Simulation summary

We ran hybrid DFT (HSE06) on FeNiSi$_{2}$Zr(100) (#119) (7.4 Å slab) (remark: doubtful: it includes the strain energy of another functional's geometry) and found that its surface energy is 2.81 J/m2.

We ran r²SCAN+rVV10 on Al$_{5}$Ni$_{3}$Pt$_{2}$(101) (#123) (11.6 Å slab) and found that its theoretical band gap is 0.00 eV.

We ran PET-MAD-S 1.6 (machine-learned potential) on Cu$_{7}$Rh$_{3}$(110) (#12) (3.5 Å slab) and found that its surface energy is 2.11 J/m2.

When Co$_{7}$V$_{3}$(100) (#12) (6.2 Å slab) is calculated with r²SCAN+rVV10 (remark: doubtful), the density of states within about 0.2 eV of the Fermi level is 0.628 states/eV per atom, the spin polarisation near the Fermi level is -75.14 % and the largest spin moment on one atom is 1.937 μB.

When Al substituting for B in B$_{3}$CsH$_{3}$ (#225) (on 1 of 24 sublattice sites) is calculated with rSCAN, the theoretical widest gap near the Fermi level is 3.899 eV and the theoretical gap between filled and empty levels is 3.899 eV.

We ran optPBE-vdW on the (010) surface of Ti3MoCo2Si3 (Amm2) (10.7 Å film) and found that its work function is 4.22 eV.

We ran HSE06+D3 on a sheet of Mo2SSeTe2 (Cm) (2 layers) (remark: doubtful) and found that its ionization energy is 5.49 eV.

When Ga$_{9}$Sc$_{2}$Ti (#123) is calculated with HISS, the density of states within about 0.4 eV of the Fermi level is 0.313 states/eV per atom.

When pyroxene-type FeGeO$_{3}$(001) (10.0 Å slab) is calculated with PET-OMat-S (machine-learned potential), the surface energy is 0.99 J/m2.

We ran r²SCAN+rVV10 on a neutral Pd interstitial in CaPd4Al6 (P-6m2) (33-atom cell, from the pure elements) (remark: doubtful: it includes the strain energy of another functional's geometry) and found that its formation energy is 0.37 eV.

When Ga$_{3}$In$_{2}$P$_{2}$Sb$_{3}$(010) (#8) (8.5 Å slab) is calculated with hybrid DFT (HSE06), the electron affinity is 3.73 eV.

We ran DFT (LDA) on orthorhombic Cu$_{2}$GeSe$_{3}$(010) (11.7 Å slab) and found that its density of states within about 0.2 eV of the Fermi level is 0.132 states/eV per atom.

When Ag2AlGaS4 (C2) is calculated with DFT (PBEsol) (remark: doubtful: it relaxed to a cell whose proportions differ from the given one's by over 8%), the volume is 20.8 Å³/atom.

We ran DFT (LDA) on the (11-20) surface of Ti2NbMoC4 (R-3m) (6.1 Å film) and found that its work function is 3.99 eV.

We ran BLYP on the (11-20) surface of YPt2Ga (P63/mmc) (10.8 Å film) and found that its work function is 3.35 eV.

When the (001) surface of Cs2MnSnTe4 (Fddd) (12.7 Å film) is calculated with DFT (r2SCAN), the electron affinity is 3.27 eV.

When the (010) surface of MgHgZnTe3 (Cm) (6.7 Å film) is calculated with DFT (PBEsol), the surface energy is 0.30 J/m2.

When a neutral As vacancy (next to 2 Ga and 2 In) in In2Ga3AlAs6 (P2) (24-atom cell) is calculated with DFT (r2SCAN) (remark: doubtful), the net spin moment of the cell is 0.258 μB and the largest spin moment on one atom is 0.029 μB.

When a neutral In-on-Al antisite in In2Al2NP3 (Pmm2) (32-atom cell) is calculated with DFT (r2SCAN), the mean outward shift of the defect site's first shell of neighbours is 0.175 Å and the largest shift of a host atom is 0.188 Å.

We ran DFT (LDA) on GaNi$_{2}$V(110) (#225) (4.0 Å slab) and found that its theoretical band gap is 0.00 eV.

When Zn3Al3As2PS3 (Cm) is calculated with DFT (PBEsol), the static dielectric constant is 10.4.

When a neutral In-site vacancy in F$_{5}$InZn (#15) (calculated in a cell of 28 atoms) is calculated with r²SCAN+D3(BJ), the net spin moment of the cell is 3 μB and the largest spin moment on one atom is 0.472 μB.

When Sr3Al2SnGe (Imm2) is calculated with hybrid DFT (HSE06), the density of states within about 0.4 eV of the Fermi level is 0.245 states/eV per atom.

We ran hybrid DFT (HSE06) on neutral H in an interstitial position in N$_{4}$YZr$_{3}$ (#65) (calculated in a cell of 32 atoms) and found that its density of states within about 0.4 eV of the Fermi level is 0.233 states/eV per atom.

We ran HSE03 on Sc substituting for Ta in Ta$_{4}$Zr (#87) (on 1 of 20 sublattice sites) and found that its density of states within about 0.4 eV of the Fermi level is 1.151 states/eV per atom.

When a sheet of Sn3CuO4 is calculated with MS-B86bl (remark: doubtful), the work function is 4.46 eV.

We ran hybrid DFT (HSE06) on AgCd2AlS4 (I-42m) and found that its mean electron effective mass is 0.21 m_e.

We ran DFT (r2SCAN) on the (100) surface of HfPd2Si2 (I4/mmm) (7.8 Å film) and found that its surface energy is 1.85 J/m2.

When the (100) surface of Hf5C4N (C2/m) (9.4 Å film) is calculated with hybrid DFT (HSE06) (remark: doubtful: it includes the strain energy of another functional's geometry), the surface energy is 4.43 J/m2.

When Li substituting for Sn in 2H-S$_{2}$Sn (#164) (25% Li substitution) is calculated with r²SCAN+rVV10, the lattice constant a is 3.801 Å, the lattice constant c is 5.143 Å, the mean distance from the doped site to its 6 nearest neighbours is 2.628 Å and the change in volume per atom is -9.411 %.

When Sr substituting for Ta in TaSi2 (P3212) (1 in 9) is calculated with optPBE-vdW, the density of states within about 0.4 eV of the Fermi level is 0.296 states/eV per atom.

When tetragonal Ag$_{2}$CdI$_{4}$ (#121) is calculated with DFT (r2SCAN), the lattice constant a is 6.516 Å and the lattice constant c is 12.71 Å.